Calculated properties

SnGe2Se3 (P3m1) was studied in r²SCAN+rVV10 (remark: without LO-TO splitting), where its highest phonon wavenumber at q = 0 (without LO–TO splitting) equals 202 cm⁻¹. YbGa6 (P4/nbm) was studied in r2SCAN meta-GGA (remark: has imaginary modes; without LO-TO splitting), where its highest phonon wavenumber at q = 0 (without LO–TO splitting) equals 278 cm⁻¹. Within r²SCAN+rVV10, alpha-SrBr2 (remark: without LO-TO splitting) is found to have a highest phonon wavenumber at q = 0 (without LO–TO splitting) of 165 cm⁻¹. RbLaW2O8 (C2/m) was studied in r2SCAN meta-GGA (remark: without LO-TO splitting), where its highest phonon wavenumber at q = 0 (without LO–TO splitting) equals 920 cm⁻¹. Cs2CaEuBi2 (P-4m2) was studied in r²SCAN+rVV10 (remark: without LO-TO splitting), where its highest phonon wavenumber at q = 0 (without LO–TO splitting) equals 160 cm⁻¹. Within r2SCAN meta-GGA, YB2C2 (P4/mbm) (remark: without LO-TO splitting) is found to have a highest phonon wavenumber at q = 0 (without LO–TO splitting) of 1332 cm⁻¹. Within r²SCAN+rVV10, C2H4Cl2Pt (P-1) (remark: without LO-TO splitting) is found to have a highest phonon wavenumber at q = 0 (without LO–TO splitting) of 3231 cm⁻¹. Within r2SCAN meta-GGA, Sr5NbN5 (Pbcm) (remark: without LO-TO splitting) is found to have a highest phonon wavenumber at q = 0 (without LO–TO splitting) of 774 cm⁻¹. Within r2SCAN meta-GGA, SrGeRuO6 (P-31c) (remark: without LO-TO splitting) is found to have a highest phonon wavenumber at q = 0 (without LO–TO splitting) of 719 cm⁻¹. Sr2PO3N (Pnma) was studied in r2SCAN meta-GGA (remark: has imaginary modes; without LO-TO splitting), where its highest phonon wavenumber at q = 0 (without LO–TO splitting) equals 1123 cm⁻¹. Within r²SCAN+rVV10, Ba3YScS6 (R-3c) (remark: without LO-TO splitting) is found to have a highest phonon wavenumber at q = 0 (without LO–TO splitting) of 324 cm⁻¹. Within r2SCAN meta-GGA, KScMo2O8 (P-3m1) (remark: without LO-TO splitting) is found to have a highest phonon wavenumber at q = 0 (without LO–TO splitting) of 986 cm⁻¹. Within r²SCAN+rVV10, Ba2GeTe2S2 (P21/m) (remark: without LO-TO splitting) is found to have a highest phonon wavenumber at q = 0 (without LO–TO splitting) of 383 cm⁻¹. Within r²SCAN+rVV10, TlF (Pbcm) (remark: without LO-TO splitting) is found to have a highest phonon wavenumber at q = 0 (without LO–TO splitting) of 222 cm⁻¹. FeTiWO6 (P42nm) was studied in r²SCAN+U (remark: has imaginary modes; without LO-TO splitting), where its highest phonon wavenumber at q = 0 (without LO–TO splitting) equals 879 cm⁻¹. βII-Li2MnSiO4 was studied in r²SCAN+U (remark: without LO-TO splitting), where its highest phonon wavenumber at q = 0 (without LO–TO splitting) equals 922 cm⁻¹. BaInGeF (P4/nmm) was studied in r²SCAN+rVV10 (remark: without LO-TO splitting), where its highest phonon wavenumber at q = 0 (without LO–TO splitting) equals 242 cm⁻¹. Within r2SCAN meta-GGA, K4Nb2Si8O23 (P-1) (remark: without LO-TO splitting) is found to have a highest phonon wavenumber at q = 0 (without LO–TO splitting) of 1188 cm⁻¹. TiSn(BO3)2 (R-3) was studied in r2SCAN meta-GGA (remark: has imaginary modes; without LO-TO splitting), where its highest phonon wavenumber at q = 0 (without LO–TO splitting) equals 1222 cm⁻¹. Within r2SCAN meta-GGA, Ca3Al3TaSi2O14 (P321) (remark: without LO-TO splitting) is found to have a highest phonon wavenumber at q = 0 (without LO–TO splitting) of 1000 cm⁻¹. K3NbSe4 (Pnma) was studied in r²SCAN+rVV10 (remark: without LO-TO splitting), where its highest phonon wavenumber at q = 0 (without LO–TO splitting) equals 337 cm⁻¹. Within r2SCAN meta-GGA, Ba3Bi2O6 (I4/mmm) (remark: without LO-TO splitting) is found to have a highest phonon wavenumber at q = 0 (without LO–TO splitting) of 571 cm⁻¹. CH8BeF4LiNO (P21/c) was studied in r²SCAN+rVV10 (remark: without LO-TO splitting), where its highest phonon wavenumber at q = 0 (without LO–TO splitting) equals 3608 cm⁻¹. Within r2SCAN meta-GGA, CuSbO3F (P-1) (remark: without LO-TO splitting) is found to have a highest phonon wavenumber at q = 0 (without LO–TO splitting) of 811 cm⁻¹.